Computed values

With LDA, we obtain for bismuth ruthenium scandium oxide (Bi₂RuScO₆) (space group P4/mmm, No. 123) (constrained to the Bi₂RuFeO₆ lattice) an electronic DOS in a window of about ±0.2 eV centered on the Fermi energy of 0.484 states/eV per atom.

Calculations on tin zinc selenide (SnZn₃Se₄) (space group I4/mmm, No. 139) with r2SCAN yield an electronic DOS in a window of about ±0.2 eV centered on the Fermi energy of 0.207 states/eV per atom.

With PBEsol, we obtain for Ni3Pt2Ga (space group Cmmm) (on the lattice of Ni3Cu2Ga) an electronic DOS in a window of about ±0.2 eV centered on the Fermi energy of 0.857 states/eV per atom.

Calculations on UCo2Ni2Sn (space group Imm2) with HSE06 (remark: doubtful: the average over energy may be far from the value at the Fermi level itself, and can even change the other way) yield an electronic DOS in a window of about ±0.2 eV centered on the Fermi energy of 0.545 states/eV per atom.

Calculations on intermetallic SrAg₃Al₂ (space group P6/mmm, No. 191) ([0001] axis strained uniaxially by -1.5%) with AM05 yield an electronic DOS in a window of about ±0.2 eV centered on the Fermi energy of 0.492 states/eV per atom and a σ (uniaxial, tension positive) of -1.367 GPa.

With PBEsol+SOC, we obtain for intermetallic TaV₅Rh₂ (space group P4̄m2, No. 115) ((001)-plane biaxial strain: -2%) (remark: doubtful: the average over energy may be far from the value at the Fermi level itself, and can even change the other way) an electronic DOS in a window of about ±0.2 eV centered on the Fermi energy of 0.846 states/eV per atom.

With mBEEF, we obtain for iron iridium palladium germanide (Fe₄IrPdGe₂) (space group P4̄m2, No. 115) an electronic DOS in a window of about ±0.2 eV centered on the Fermi energy of 0.413 states/eV per atom, an electron spin polarization in an energy window around EF of -0.47 % and a highest spin magnetic moment among all atomic sites of 2.873 μB.

Calculations on Cd5Cu (space group Cmmm) with MS-B86bl yield an electronic DOS in a window of about ±0.2 eV centered on the Fermi energy of 0.351 states/eV per atom.

With HSE06, we obtain for intermetallic TaCu₄Al₃ (space group P4/mmm, No. 123) an electronic DOS in a window of about ±0.2 eV centered on the Fermi energy of 0.194 states/eV per atom.

Calculations on ZrPd8 (space group I4/mmm) with r²SCAN+rVV10 yield an electronic DOS in a window of about ±0.2 eV centered on the Fermi energy of 0.858 states/eV per atom.

With HSE06+D3(BJ), we obtain for SbS (space group C2/m, No. 12) an electronic DOS in a window of about ±0.2 eV centered on the Fermi energy of 0.055 states/eV per atom.

With HSE06, we obtain for intermetallic Li₇Cu (space group Cmmm, No. 65) (remark: doubtful: it relaxed to a cell whose proportions differ from the given one's by over 8%) an electronic DOS in a window of about ±0.2 eV centered on the Fermi energy of 0.363 states/eV per atom.

Calculations on Ni3AgCuGa3 (space group Pmm2) (at 4 GPa) with r2SCAN yield an electronic DOS in a window of about ±0.2 eV centered on the Fermi energy of 0.453 states/eV per atom.

Calculations on Ti3Fe4Ga (space group P4/mmm) (+3% biaxial strain in the (001) plane) with PBEsol (remark: doubtful) yield an electronic DOS in a window of about ±0.2 eV centered on the Fermi energy of 0.698 states/eV per atom.

With HSE06+D3(BJ), we obtain for sulfur (space group I4/mmm, No. 139) (under 3 GPa) an electronic DOS in a window of about ±0.2 eV centered on the Fermi energy of 0.233 states/eV per atom and an average Fermi velocity of 11.93 10⁵ m/s.

With PBEsol, we obtain for vanadium aluminum carbide (V₅Al₂C₃) (space group R3̄m, No. 166) an electronic DOS in a window of about ±0.2 eV centered on the Fermi energy of 0.504 states/eV per atom, a shear modulus (VRH average) of 152.2 GPa, a VRH Young's modulus of 363.6 GPa, an elastic tensor component C11 of 395.6 GPa, an elastic tensor component C12 of 82.73 GPa and an elastic tensor component C13 of 117.8 GPa.